| Compound | Space group | System | Theory | Result |
|---|---|---|---|---|
| CaF2 | Fm-3m | Pd substituting for Ca, 1 in 8 | PBEsol+DMFT | largest paramagnetic-state d-shell local moment at long times 1.882 μ_B; highest instantaneous on-site magnetic moment of the d electrons 1.912 μ_B |
| Cu3SbSe4 | I-42m | Ag substituting for Sb, 1 in 4 | PBEsol+DMFT | largest paramagnetic-state d-shell local moment at long times 0.009 μ_B; highest instantaneous on-site magnetic moment of the d electrons 0.342 μ_B |
| Fe₅B₂Si | I4/mcm, No. 140 | substitutional C impurity at the B site, sublattice concentration 1/8 | PBEsol+DMFT | largest paramagnetic-state d-shell local moment at long times 1.217 μ_B; highest instantaneous on-site magnetic moment of the d electrons 2.060 μ_B |
| VCr₂Co₄Rh | I4/mmm, No. 139 | - | PBEsol+DMFT | largest paramagnetic-state d-shell local moment at long times 0.638 μ_B; highest instantaneous on-site magnetic moment of the d electrons 2.134 μ_B; quasi-particle mass in units of the bare band mass 1.533 |
| TaNbFe₂B₂ | Amm2, No. 38 | - | PBEsol+DMFT | largest paramagnetic-state d-shell local moment at long times 1.797 μ_B; highest instantaneous on-site magnetic moment of the d electrons 2.329 μ_B |
| Fe4Pt3Pd | P4/mmm | - | PBEsol+DMFT | largest paramagnetic-state d-shell local moment at long times 2.578 μ_B; highest instantaneous on-site magnetic moment of the d electrons 2.803 μ_B |
| RuAgO3 | Pmmm | - | PBEsol+DMFT | largest paramagnetic-state d-shell local moment at long times 0.443 μ_B; highest instantaneous on-site magnetic moment of the d electrons 1.608 μ_B |
| (112̄0)-oriented NiSiP₂ surface | P3m1, No. 156 | slab thickness = 6.9 Å | PBEsol+DMFT | largest paramagnetic-state d-shell local moment at long times 0.101 μ_B; highest instantaneous on-site magnetic moment of the d electrons 1.027 μ_B; quasi-particle mass in units of the bare band mass 1.160 |
| CoCuSn2 | P-6m2 | (11-20) surface, 6.0 Å film | PBEsol+DMFT | largest paramagnetic-state d-shell local moment at long times 0.614 μ_B; highest instantaneous on-site magnetic moment of the d electrons 1.488 μ_B; quasi-particle mass in units of the bare band mass 1.561 |
| CaZrMn₄Si₄ | P4/mmm, No. 123 | substitutional Ta impurity at the Zr site, sublattice concentration 1/4 | PBEsol+DMFT | largest paramagnetic-state d-shell local moment at long times 2.121 μ_B; highest instantaneous on-site magnetic moment of the d electrons 2.696 μ_B |
| Ca₃Cu₂Mn₂As₄ | P3̄m1, No. 164 | neutral Ca monovacancy (12-fold site), supercell size: 33 atoms | PBEsol+DMFT | largest paramagnetic-state d-shell local moment at long times 3.905 μ_B; highest instantaneous on-site magnetic moment of the d electrons 4.005 μ_B |
| NbTiS₂Se₂ | C2/m, No. 12 | - | PBEsol+DMFT | largest paramagnetic-state d-shell local moment at long times 0.156 μ_B; highest instantaneous on-site magnetic moment of the d electrons 1.706 μ_B; quasi-particle mass in units of the bare band mass 1.086 |
| La₄Ti₂Zn₂BiAs₃O₄ | Fmm2, No. 42 | - | PBEsol+DMFT | largest paramagnetic-state d-shell local moment at long times 0.463 μ_B; highest instantaneous on-site magnetic moment of the d electrons 1.710 μ_B; quasi-particle mass in units of the bare band mass 1.320 |
| Mn2FeNi2 | C2/m | - | PBEsol+DMFT | largest paramagnetic-state d-shell local moment at long times 1.731 μ_B; highest instantaneous on-site magnetic moment of the d electrons 2.340 μ_B; quasi-particle mass in units of the bare band mass 2.532 |
| (100)-oriented Rb₂NiCl₅ surface | I4mm, No. 107 | slab thickness = 7.0 Å | PBEsol+DMFT | largest paramagnetic-state d-shell local moment at long times 1.036 μ_B; highest instantaneous on-site magnetic moment of the d electrons 1.383 μ_B |
| MgLa₂FeSe₆ | R3̄, No. 148 | - | PBEsol+DMFT | largest paramagnetic-state d-shell local moment at long times 1.456 μ_B; highest instantaneous on-site magnetic moment of the d electrons 1.984 μ_B; quasi-particle mass in units of the bare band mass 3.030 |